Simulation summary

Al on Ga's site next to Fe on Ga's site in wurtzite GaN (P63mc) (charge 0, spin 5/2, about C1 symmetry, nucleus: Ga with 4 N at 1.94 to 1.95 Å, 3.2 Å from the atom with the most spin, mean of 2 alike) was studied in DD-PBE0 on HSE06 geometries (remark: the sign means little, as η is near 1), where its e²qQ/h for ⁶⁹Ga equals 1.67 MHz.